First-principles data

[ωB97M-V//r²SCAN+rVV10] amorphous HfO₂ with 6.7 OH/nm² after Mo(cht)(CO)₃ → Mo(cht)(CO)₂* + CO, reaction Mo(cht)(CO)2* + H2 → Mo(cht)(CO)2(H2) (which leaves the surface), lateral cell area: 1.19 nm² (remark: not checked against measurements; a higher saddle may lie on the way; one patch of a glass that a learned potential made; the precursor's own reaction is doubtful; the reference surface relaxed to a lower form; the surface rearranged as it relaxed): transition-state energy relative to the adsorbed state = 0.75 eV, apparent activation energy relative to the separated reactants = 0.63 eV
[transition-state theory on rev-vdW-DF2//r²SCAN+rVV10] TiN(111) covered by a full O layer sitting where the next N layer would be, one-third H-terminated, with the O-MoF₅* formed by O-H* + MoF₆ → O-MoF₅* + HF, reaction MoF5* + H2 → MoHF4* + HF, 0.93 nm² surface unit cell, gas-phase pressure of 10 Pa (remark: not checked against measurements): log10 of the net rate per site in s⁻¹ at 150 °C, for this reaction in the absence of competing ones = -15.5, log10 of the net rate per site in s⁻¹ at 250 °C, for this reaction in the absence of competing ones = -12.1, log10 of the net rate per site in s⁻¹ at 350 °C, for this reaction in the absence of competing ones = -9.8, log10 of the net rate per site in s⁻¹ at 450 °C, for this reaction in the absence of competing ones = -8.2